With mBEEF, we obtain for LaAl2SnSi (Cmcm) a ΔEf of -0.29 eV per atom.